Crystal & Symmetry & Case & Functional & Remark & Result \\
\hline
monoclinic hafnium dioxide & P2$_1$/c, #14 & substitutional S impurity at the O site, O site type: 3 × Hf at mean 2.08 Å, spin polarization 0 μB at q = +2 and 1 μB at q = +1 & r²SCAN + one-dimensional multiphonon theory with HSE06 coupling & it has rearranged away from the named sites; one charge is never the lowest (negative U); from an extrapolated curve; other routes probably dominate; such values missed their lab check badly, and real capture can be far faster & electron-capture cross section of the +2 charge state at room temperature, direct multiphonon process 1.8e-15 cm² \\
beta-Si3N4 & P63/m & Ge on Si's site next to a vacancy of N, on the N site with 3 Si neighbours at a mean 1.73 Å, net spin 1 μB at charge 0 and 0 μB at charge -1, in a metastable form at charge -1 & DD-r²SCAN + one-dimensional multiphonon theory with HSE06 coupling & from an extrapolated curve; depends on where the coupling is taken; such values missed their lab check badly, and real capture can be far faster & electron-capture cross section of the 0 charge state at room temperature, direct multiphonon process 7.5e-24 cm² \\
wurtzite gallium(III) nitride & - & Ir interstitial, total magnetic moment 0 μB for q = +3 and 1 μB for q = +2, metastable configuration at q = +2 & HSE06 + one-dimensional multiphonon theory & one charge is never the lowest (negative U); the carrier changes its orbital on the way; from an extrapolated curve; other routes probably dominate; such values missed their lab check badly, and real capture can be far faster & electron-capture cross section of the +3 charge state at room temperature, direct multiphonon process 9.4e-16 cm²; electron-capture cross section of the +3 charge state at 150 K, direct multiphonon process 1.1e-15 cm²; electron-capture cross section of the +3 charge state at 450 K, direct multiphonon process 9.1e-16 cm²; electron trapping coefficient at room temperature via direct multiphonon emission, trap charge state +3 prior to capture 2.4e-08 cm³/s; activation energy of the electron capture cross-section near 300 K, charge state +3 0.00 eV \\
m-zirconium oxide & - & substitutional Si impurity at the Zr site, total magnetic moment 0 μB for q = 0 and 1 μB for q = -1, metastable configuration at q = 0 & HSE06 + one-dimensional multiphonon theory & from an extrapolated curve; such values missed their lab check badly, and real capture can be far faster & electron-capture cross section of the 0 charge state at room temperature, direct multiphonon process 6.3e-18 cm²; electron-capture cross section of the 0 charge state at 150 K, direct multiphonon process 3.2e-20 cm²; electron-capture cross section of the 0 charge state at 450 K, direct multiphonon process 6.1e-17 cm²; electron trapping coefficient at room temperature via direct multiphonon emission, trap charge state 0 prior to capture 4.2e-11 cm³/s; activation energy of the electron capture cross-section near 300 K, charge state 0 0.17 eV \\
indium gallium zinc oxide & P2/m, #10 & substitutional Fe impurity at the Ga site, ordered-cation model, N↑ − N↓ equivalent to 4 μB at q = +1 and 5 μB at q = 0 & HSE06 + one-dimensional multiphonon theory & other routes probably dominate; such values missed their lab check badly, and real capture can be far faster & hole capture cross-section σ$_p$ at room temperature via direct multiphonon emission, defect charge q = 0 before capture 4e-17 cm²; hole capture cross-section σ$_p$ at 150 K via direct multiphonon emission, defect charge q = 0 before capture 5.5e-17 cm²; hole capture cross-section σ$_p$ at 450 K via direct multiphonon emission, defect charge q = 0 before capture 3.3e-17 cm²; hole capture coefficient C$_p$ at room temperature by direct multiphonon capture, initial charge state 0 3.3e-10 cm³/s; thermal activation energy of σ$_p$ near 300 K, hole capture by the defect in charge state 0 -0.01 eV \\
4H-SiC & P63mc & Pt on Si's site, on the hexagonal site of Si, net spin 2 μB at charge 0 and 3 μB at charge -1 & HISS + one-dimensional multiphonon theory with HSE06 coupling & the spin is unsure; other routes probably dominate; such values missed their lab check badly, and real capture can be far faster & electron-capture cross section of the 0 charge state at room temperature, direct multiphonon process 1.1e-22 cm² \\
elemental silicon-I & - & complex of a substitutional In dopant and a substitutional Au dopant, μ$_{tot}$(q = +1) = 1 μB, μ$_{tot}$(q = 0) = 2 μB & DD-r²SCAN + one-dimensional multiphonon theory with HSE06 coupling & the spin is unsure; from an extrapolated curve; other routes probably dominate; such values missed their lab check badly, and real capture can be far faster & hole capture cross-section σ$_p$ at room temperature via direct multiphonon emission, defect charge q = 0 before capture 5.4e-16 cm² \\
alpha-quartz silicon dioxide & P3$_2$21, #154 & K interstitial, total magnetic moment 1 μB for q = 0 and 0 μB for q = -1, metastable configuration at q = 0 & HSE06 + one-dimensional multiphonon theory & one charge is never the lowest (negative U); from an extrapolated curve; other routes probably dominate; such values missed their lab check badly, and real capture can be far faster & hole capture cross-section σ$_p$ at room temperature via direct multiphonon emission, defect charge q = -1 before capture 3.3e-24 cm²; hole capture cross-section σ$_p$ at 450 K via direct multiphonon emission, defect charge q = -1 before capture 3.8e-23 cm²; hole capture coefficient C$_p$ at room temperature by direct multiphonon capture, initial charge state -1 1.9e-17 cm³/s; thermal activation energy of σ$_p$ near 300 K, hole capture by the defect in charge state -1 0.13 eV \\
zinc-blende Si$_{0.5}$Ge$_{0.5}$ & F$\bar{4}$3m, #216 & vanadium interstitial, ordered alloy, total magnetic moment 2 μB for q = +1 and 1 μB for q = 0, metastable configuration for q = +1 & HSE06 + one-dimensional multiphonon theory & a lower electronic state was found; the spin is unsure; the carrier changes its orbital on the way; from an extrapolated curve; near or past the s-wave limit, so it only shows fast capture; such values missed their lab check badly, and real capture can be far faster & electron-capture cross section of the +1 charge state at room temperature, direct multiphonon process 2e-13 cm²; electron-capture cross section of the +1 charge state at 150 K, direct multiphonon process 3.5e-13 cm²; electron-capture cross section of the +1 charge state at 450 K, direct multiphonon process 1.4e-13 cm²; electron trapping coefficient at room temperature via direct multiphonon emission, trap charge state +1 prior to capture 4.2e-06 cm³/s; activation energy of the electron capture cross-section near 300 K, charge state +1 -0.02 eV \\
α-aluminium oxide & R$\bar{3}$c, #167 & substitutional Pd impurity at the Al site, μ$_{tot}$(q = -1) = 2 μB, μ$_{tot}$(q = -2) = 1 μB & r²SCAN + one-dimensional multiphonon theory with HSE06 coupling & from an extrapolated curve; such values missed their lab check badly, and real capture can be far faster & electron-capture cross section of the -1 charge state at room temperature, direct multiphonon process 1.3e-18 cm² \\
CuAu-I ordered InGaAs2 & P-4m2 & Ir on Ga's site, net spin 1 μB at charge +1 and 2 μB at charge 0 & r²SCAN + one-dimensional multiphonon theory with HSE06 coupling & the spin is unsure; one charge would lose its carrier to a band; from an extrapolated curve; such values missed their lab check badly, and real capture can be far faster & hole capture cross-section σ$_p$ at room temperature via direct multiphonon emission, defect charge q = 0 before capture 2.6e-15 cm² \\
ordered Hf$_{0.5}$Zr$_{0.5}$O$_2$ & Pc, #7 & substitutional Pt impurity at the Hf site, μ$_{tot}$(q = -3) = 1 μB, μ$_{tot}$(q = -4) = 0 μB & r²SCAN + one-dimensional multiphonon theory with HSE06 coupling & it has rearranged away from the named sites; one charge is never the lowest (negative U); one vibration describes it poorly; the host also self-traps holes; other routes probably dominate; such values missed their lab check badly, and real capture can be far faster & hole capture cross-section σ$_p$ at room temperature via direct multiphonon emission, defect charge q = -4 before capture 2.4e-23 cm² \\
wurtzite aluminium nitride & - & substitutional C impurity at the N site, μ$_{tot}$(q = +1) = 2 μB, μ$_{tot}$(q = 0) = 1 μB & HSE06 + one-dimensional multiphonon theory & such values missed their lab check badly, and real capture can be far faster & hole capture cross-section σ$_p$ at room temperature via direct multiphonon emission, defect charge q = 0 before capture 2.1e-15 cm²; hole capture cross-section σ$_p$ at 150 K via direct multiphonon emission, defect charge q = 0 before capture 3.1e-15 cm²; hole capture cross-section σ$_p$ at 450 K via direct multiphonon emission, defect charge q = 0 before capture 1.6e-15 cm²; hole capture coefficient C$_p$ at room temperature by direct multiphonon capture, initial charge state 0 2e-08 cm³/s; thermal activation energy of σ$_p$ near 300 K, hole capture by the defect in charge state 0 -0.02 eV \\